{"formula": "PtSnSe", "sg": "No. 29", "case": "hole transport", "xc": "r2SCAN+SOC", "remark": "The undoped crystal's own electrons and holes change the coefficient by 10 μV/K or more up to 10¹⁹ per cm³ at 600 K and up to 10²⁰ at 900 K, and the second set's often at heavier doping and lower temperature too. Those values, of which some even have their sign reversed, hang on the gap, and on giving electrons and holes the same relaxation time. r2SCAN usually makes a gap too narrow. HSE06 gives these bands a gap of 0.67 eV", "Seebeck coefficient α for a doping density of 1e+18/cm³ at 600 K [μV/K]": 191, "Seebeck coefficient α for a doping density of 1e+19/cm³ at 600 K [μV/K]": 458, "Seebeck coefficient α for a doping density of 1e+20/cm³ at 600 K [μV/K]": 279, "Seebeck coefficient α for a doping density of 1e+21/cm³ at 600 K [μV/K]": 109}
{"formula": "Pd(NO3)2", "sg": "P21/c", "case": "electrons", "xc": "r2SCAN+SOC", "remark": "The electrons are so heavy that they may hop rather than move in bands, which the calculation assumes", "Seebeck coefficient α for a doping density of 1e+18/cm³ at 600 K [μV/K]": -836, "Seebeck coefficient α for a doping density of 1e+19/cm³ at 600 K [μV/K]": -637, "Seebeck coefficient α for a doping density of 1e+20/cm³ at 600 K [μV/K]": -438, "Seebeck coefficient α for a doping density of 1e+21/cm³ at 600 K [μV/K]": -238}
{"formula": "Ba(OH)I", "sg": "Pnma", "case": "electrons", "xc": "r2SCAN+SOC", "Seebeck coefficient α for a doping density of 1e+18/cm³ at 600 K [μV/K]": -575, "Seebeck coefficient α for a doping density of 1e+19/cm³ at 600 K [μV/K]": -378, "Seebeck coefficient α for a doping density of 1e+20/cm³ at 600 K [μV/K]": -194, "Seebeck coefficient α for a doping density of 1e+21/cm³ at 600 K [μV/K]": -74}
{"formula": "CaSO4", "sg": "No. 181", "case": "electron transport", "xc": "HSE06+SOC", "Seebeck coefficient α for a doping density of 1e+18/cm³ at 600 K [μV/K]": -524, "Seebeck coefficient α for a doping density of 1e+19/cm³ at 600 K [μV/K]": -328, "Seebeck coefficient α for a doping density of 1e+20/cm³ at 600 K [μV/K]": -147}
{"formula": "BaAg2SnSe4", "sg": "No. 23", "case": "hole transport", "xc": "r2SCAN+SOC", "remark": "The undoped crystal's own electrons and holes change the coefficient by 10 μV/K or more up to 10¹⁸ per cm³ at 600 K and up to 10¹⁹ at 900 K, and the second set's often at heavier doping and lower temperature too. Those values hang on the gap, and on giving electrons and holes the same relaxation time. r2SCAN usually makes a gap too narrow. HSE06 gives these bands a gap of 0.88 eV", "Seebeck coefficient α for a doping density of 1e+18/cm³ at 600 K [μV/K]": 385, "Seebeck coefficient α for a doping density of 1e+19/cm³ at 600 K [μV/K]": 271, "Seebeck coefficient α for a doping density of 1e+20/cm³ at 600 K [μV/K]": 108}
{"formula": "Ba3AsN", "sg": "No. 12", "case": "hole transport", "xc": "r2SCAN+SOC", "Seebeck coefficient α for a doping density of 1e+18/cm³ at 600 K [μV/K]": 484, "Seebeck coefficient α for a doping density of 1e+19/cm³ at 600 K [μV/K]": 293, "Seebeck coefficient α for a doping density of 1e+20/cm³ at 600 K [μV/K]": 144, "Seebeck coefficient α for a doping density of 1e+21/cm³ at 600 K [μV/K]": 99}
{"formula": "Ca4PdO6", "sg": "No. 167", "case": "electron transport", "xc": "HSE06+SOC", "Seebeck coefficient α for a doping density of 1e+18/cm³ at 600 K [μV/K]": -783, "Seebeck coefficient α for a doping density of 1e+19/cm³ at 600 K [μV/K]": -585, "Seebeck coefficient α for a doping density of 1e+20/cm³ at 600 K [μV/K]": -388, "Seebeck coefficient α for a doping density of 1e+21/cm³ at 600 K [μV/K]": -198}
{"formula": "TlHPO3", "sg": "No. 14", "case": "electron transport", "xc": "r2SCAN+SOC", "Seebeck coefficient α for a doping density of 1e+18/cm³ at 600 K [μV/K]": -672, "Seebeck coefficient α for a doping density of 1e+19/cm³ at 600 K [μV/K]": -474, "Seebeck coefficient α for a doping density of 1e+20/cm³ at 600 K [μV/K]": -279, "Seebeck coefficient α for a doping density of 1e+21/cm³ at 600 K [μV/K]": -107}
{"formula": "BaV2O6", "sg": "No. 12", "case": "electron transport", "xc": "r2SCAN+SOC", "remark": "The electrons are so heavy that they may hop rather than move in bands, which the calculation assumes", "Seebeck coefficient α for a doping density of 1e+18/cm³ at 600 K [μV/K]": -909, "Seebeck coefficient α for a doping density of 1e+19/cm³ at 600 K [μV/K]": -710, "Seebeck coefficient α for a doping density of 1e+20/cm³ at 600 K [μV/K]": -512, "Seebeck coefficient α for a doping density of 1e+21/cm³ at 600 K [μV/K]": -311}
{"formula": "Cu2SiO3", "sg": "No. 44", "case": "electron transport", "xc": "r2SCAN+SOC", "remark": "The undoped crystal's own electrons and holes change the coefficient by 10 μV/K or more up to 10¹⁸ per cm³ at 900 K, and the second set's often at heavier doping and lower temperature too. Those values hang on the gap, and on giving electrons and holes the same relaxation time. r2SCAN usually makes a gap too narrow. HSE06 gives these bands a gap of 2.34 eV", "Seebeck coefficient α for a doping density of 1e+18/cm³ at 600 K [μV/K]": -522, "Seebeck coefficient α for a doping density of 1e+19/cm³ at 600 K [μV/K]": -326, "Seebeck coefficient α for a doping density of 1e+20/cm³ at 600 K [μV/K]": -147, "Seebeck coefficient α for a doping density of 1e+21/cm³ at 600 K [μV/K]": -42}
{"formula": "AgScHfS4", "sg": "Imma", "case": "electrons", "xc": "HSE06+SOC", "Seebeck coefficient α for a doping density of 1e+18/cm³ at 600 K [μV/K]": -517, "Seebeck coefficient α for a doping density of 1e+19/cm³ at 600 K [μV/K]": -325, "Seebeck coefficient α for a doping density of 1e+20/cm³ at 600 K [μV/K]": -171, "Seebeck coefficient α for a doping density of 1e+21/cm³ at 600 K [μV/K]": -81}
{"formula": "aluminate sodalite Sr4Al6WO16", "sg": "No. 217", "case": "hole transport", "xc": "HSE06+SOC", "Seebeck coefficient α for a doping density of 1e+18/cm³ at 600 K [μV/K]": 667, "Seebeck coefficient α for a doping density of 1e+19/cm³ at 600 K [μV/K]": 469, "Seebeck coefficient α for a doping density of 1e+20/cm³ at 600 K [μV/K]": 274, "Seebeck coefficient α for a doping density of 1e+21/cm³ at 600 K [μV/K]": 98}
{"formula": "Ba3MoO6", "sg": "No. 148", "case": "electron transport", "xc": "r2SCAN+SOC", "Seebeck coefficient α for a doping density of 1e+18/cm³ at 600 K [μV/K]": -711, "Seebeck coefficient α for a doping density of 1e+19/cm³ at 600 K [μV/K]": -513, "Seebeck coefficient α for a doping density of 1e+20/cm³ at 600 K [μV/K]": -316, "Seebeck coefficient α for a doping density of 1e+21/cm³ at 600 K [μV/K]": -130}
{"formula": "ZrOS", "sg": "P213", "case": "holes", "xc": "HSE06+SOC", "Seebeck coefficient α for a doping density of 1e+18/cm³ at 600 K [μV/K]": 659, "Seebeck coefficient α for a doping density of 1e+19/cm³ at 600 K [μV/K]": 461, "Seebeck coefficient α for a doping density of 1e+20/cm³ at 600 K [μV/K]": 271, "Seebeck coefficient α for a doping density of 1e+21/cm³ at 600 K [μV/K]": 119}
{"formula": "CdC4N2H4Cl2", "sg": "C2/m", "case": "electrons", "xc": "HSE06+SOC", "Seebeck coefficient α for a doping density of 1e+18/cm³ at 600 K [μV/K]": -656, "Seebeck coefficient α for a doping density of 1e+19/cm³ at 600 K [μV/K]": -458, "Seebeck coefficient α for a doping density of 1e+20/cm³ at 600 K [μV/K]": -264, "Seebeck coefficient α for a doping density of 1e+21/cm³ at 600 K [μV/K]": -93}
{"formula": "K2Se2", "sg": "No. 189", "case": "hole transport", "xc": "HSE06+SOC", "Seebeck coefficient α for a doping density of 1e+18/cm³ at 600 K [μV/K]": 658, "Seebeck coefficient α for a doping density of 1e+19/cm³ at 600 K [μV/K]": 460, "Seebeck coefficient α for a doping density of 1e+20/cm³ at 600 K [μV/K]": 268, "Seebeck coefficient α for a doping density of 1e+21/cm³ at 600 K [μV/K]": 117}